Simulation summary

* MgMo2O4 (space group Fd-3m), (110) surface, against: GaAs: r²SCAN+U+rVV10 (remark: from the mean of two faces 0.9 eV apart; about 0.6 eV less on a face of like energy) electron injection barrier from GaAs (non-hybrid DFT) 2.58 eV